Computed values

hexagonal wurtzite Al₀.₇₅Sc₀.₂₅N with compensating cation and N vacancies at sublattice site fractions of 4.17% and 4.17% respectively, fully relaxed, single Al₃₄Sc₁₂N₄₆ SQS, single domain by GGA-PBEsol => piezoelectric stress constant e33 2.93 C m⁻², piezoelectric stress constant e31 -0.58 C m⁻², piezoelectric stress constant e15 -0.18 C m⁻², e31,f -2.65 C m⁻²
rock-salt NZr, substitutional Si on the Zr site by r²SCAN (remark: not checked against measurements) => trace of the relaxation volume tensor -6.4 Å³, strain derivative of the formation energy under tensile biaxial strain in the (001) plane 164 meV/%, ∂E_form/∂ε for [100] uniaxial loading with free lateral relaxation, tensile strain positive 68 meV/%
+2 charged peroxide defect (self-trapped holes) in melt-quenched amorphous InGaZnO₄ (3 K/ps), on atoms within a few Å of an O site at the VBM, initial bond lengths O–Ga 1.82 Å and O–Zn 1.98, 2.02, 2.11 Å by r²SCAN (remark: a learned potential made the glass; not checked against measurements, and a related check on crystals missed; one site in one model) => (0/+2) thermodynamic transition level below the conduction band edge 1.41 eV, (0/+2) thermodynamic transition level above the valence band edge 0.02 eV
NTi₂ [P4₂/mnm], Mnᵢ migration by r²SCAN => magnetic moment of Mn in the lowest-energy state 0.93 μ_B, defect relaxation volume in the ground state 9.9 Å³, closest Mn-Ti contact in the lowest-energy structure 2.05 Å, closest Mn-N contact in the lowest-energy structure 2.10 Å